Simulation summary

compound  space group  system  theory  remark  result
Ti3Sn  Pm-3m  +2.4% biaxial strain in the (110) plane  HSE06  -  theoretical VBM–CBM gap 0.00 eV
FeCu3C6N6  P-31m  under biaxial strain of -1.5% in the (11-20) plane  PBEsol  doubtful  a-axis lattice constant 6.560 Å; c 6.832 Å
CdSc2SnO6  R3  uniaxially strained by +0.5% along [0001]  HSE06  -  theoretical VBM–CBM gap 4.26 eV
CaRhSe3  Cmcm  -  r2SCAN  -  volume per atom 21.0 Å^3/atom